DFT results

Task: estimate the AM05 result for CaZnSi2 [R-3m] (on the lattice of CaZnGa2).
Answer: density of states within about 0.2 eV of the Fermi level 0.395 states/eV per atom and mean Fermi velocity 6.953 10⁵ m/s

Task: estimate the r²SCAN result for RuSi2 [P4/mmm].
Answer: density of states within about 0.2 eV of the Fermi level 0.267 states/eV per atom and mean Fermi velocity 4.406 10⁵ m/s

Task: estimate the HSE12s result for V3WSi2 [#42].
Answer: calculated band gap 0.00 eV

Q: What does r²SCAN give for CuSi [Immm] (at 7.5 GPa)?
A: The longest distance from Cu to its first shell of neighbours is 2.682 Å and the change in volume is -5.269 %.

Task: estimate the r²SCAN result for SrPbSn2O6 [#146] (+1.6% uniaxial strain along [0001], other dimensions held) (remark: without LO-TO splitting).
Answer: highest zone-center phonon 607 cm⁻¹

Q: What does HSEsol give for Ga2B2P3Sb [#160]?
A: The volume is 17.2 Å³ per atom.

Task: estimate the PBEsol on HSE06 bands+SOC result for B3N2P [#119] (-0.8% uniaxial strain along [110]) (remark: doubtful).
Answer: hole mobility at 300 K (along the stress) 184.9 cm²/(V s)

Task: estimate the r²SCANh result for rhombohedral BaTiO3 [#160].
Answer: calculated smallest direct gap 4.106 eV
When BaTiO3 (tetragonal, P4mm) is measured, the smallest direct gap is 3.05 eV (single crystal, 298 K, from k^2 extrapolation, optical absorption edge).

Task: estimate the PBEsol result for Cs2HfCl4Br2 [C2/m] (+3% biaxial strain in the (100) plane, other dimensions held).
Answer: calculated smallest direct gap 3.728 eV

Task: estimate the SevenNet-l3i5 (machine-learned potential) result for Rb5CuO2Te [#123].
Answer: shear modulus (Hill average) 7.77 GPa, Young's modulus (Hill average) 20.46 GPa, elastic constant C11 32.31 GPa, elastic constant C12 8.18 GPa, elastic constant C13 12.33 GPa and elastic constant C33 38.24 GPa

Q: What does LDA give for Pb3SeTe2 [#71] (+2% biaxial strain in the (001) plane)?
A: The calculated smallest direct gap is 0.470 eV.

Q: What does PET-OMat-S+D3(BJ) (machine-learned potential) give for Ca2HgO3 [#166]?
A: The lowest optical phonon at the zone centre (negative if imaginary) is 104.3 cm⁻¹.

Q: What does GFN1-xTB (tight binding) give for Ga7NP6 [#119]?
A: The volume is 21.0 Å³ per atom.

Q: What does PBEsol give for Sn5C2Ge3 [#160] (at 4 GPa)?
A: The calculated band gap is 0.00 eV.

Task: estimate the PET-OMAD-S (machine-learned potential) result for ZrTa3Al2C2 [#156].
Answer: lowest optical phonon at the zone centre (negative if imaginary) 62.04 cm⁻¹

Q: What does PBEsol give for Tl2ZrF6 [P-3m1] (+3% biaxial strain in the (0001) plane, other dimensions held)?
A: The energy relative to the unstrained cell is 5.179 meV/atom and the mean in-plane stress, positive in tension is 1.408 GPa.

Task: estimate the PBEsol result for HfTi2SiO8 [#35] (at 3 GPa).
Answer: calculated smallest direct gap 1.711 eV

Q: What does r²SCAN+D3(BJ)-ATM give for MgGa2SiAs4 [#121]?
A: The volume is 22.8 Å³ per atom.

Q: What does HSE06 give for Ru6GeSi2 [#174]?
A: The density of states within about 0.2 eV of the Fermi level is 0.328 states/eV per atom.

Task: estimate the SCAN+rVV10 result for CsRbCl2 [#123].
Answer: volume 31.8 Å³ per atom

Q: What does HSE06+D3(BJ) give for HfVSe2Te2 [P2/m]?
A: The formation energy is -0.96 eV per atom.

Task: estimate the r²SCAN result for Y2CuAu [#225] (on the lattice of Y2CuGa) (remark: without LO-TO splitting).
Answer: highest zone-center phonon 165 cm⁻¹

Q: What does r²SCAN give for Pt3CuAl2 [#156]?
A: The volume is 14.7 Å³ per atom.

Task: estimate the r²SCAN result for Mg5Zn2O7 [#139].
Answer: formation energy -2.62 eV per atom

Task: estimate the r²SCAN+rVV10 result for Hf2MnFeRu4 [#139] (on the lattice of Ta2MnFeRu4).
Answer: magnetic moment 0.94 μB per atom

Q: What does r²SCAN+D3(BJ) give for LaY3PSbBi2 [Pm]?
A: The density of states within about 0.4 eV of the Fermi level is 0.152 states/eV per atom and the energy of mixing from La4PSbBi2 and Y4PSbBi2 in the P2/m structure is 5.871 meV/atom.

Q: What does HISS give for Sn2Si2CGe3 [#25]?
A: The volume is 20.9 Å³ per atom.

Q: What does HSE06 give for WRu5N3 [#156]?
A: The volume is 11.0 Å³ per atom.

Task: estimate the optB88-vdW result for Pd2Ag2Al [#139].
Answer: volume 15.8 Å³ per atom

Q: What does r²SCAN give for Pt2Si [#139] (+1.2% biaxial strain in the (100) plane)?
A: The density of states within about 0.2 eV of the Fermi level is 0.233 states/eV per atom, the mean Fermi velocity is 11.44 10⁵ m/s, the energy relative to the unstrained cell is 3.444 meV/atom and the mean in-plane stress, positive in tension is 2.826 GPa.

Task: estimate the PBEsol result for Ag2HfWO6 [#148] (on the lattice of Na2HfWO6) (remark: without LO-TO splitting).
Answer: highest zone-center phonon 889 cm⁻¹

Task: estimate the HSEsol result for LaAgIn5 [#123].
Answer: volume 24.9 Å³ per atom